Crystal & System & Method & Remark & Reactant E$_{ad}$ (negative for exothermic adsorption) [eV] & E$_{rxn}$ (non-interacting reactants to non-interacting products) [eV] & Reaction energy ΔE from non-interacting reactants to adsorbed products, desorption not included [eV] & Desorption energy of the gaseous byproduct [eV] \\
\hline
α-cristobalite SiO2(101) with 4.9 single silanols per nm² & reaction O-GeMe3* + H → O-GeMe2* + CH4 (ligand's removal by a hydrogen atom; following O-H* + GeMe4 → O-GeMe3* + CH4; the grafted Ge is bonded to one O of the surface), 1.63 nm² cell & rev-vdW-DF2//r²SCAN+rVV10 & not checked against measurements & -0.03 & -1.28 & -1.43 & 0.15 \\